First-principles data

* film of Hf3Sc on amorphous HfO2: r2SCAN with HSE06 band edges (remark: a learned potential made the glass; doubtful) hole barrier 4.39 eV
* TaN(10-10) [P-6m2]/orthorhombic KAs(001) stack: r2SCAN+rVV10 with HSE06 band edges (remark: this method failed a lab check: a barrier's change between two metals on one substrate) electron barrier 1.25 eV, hole barrier 0.0986 eV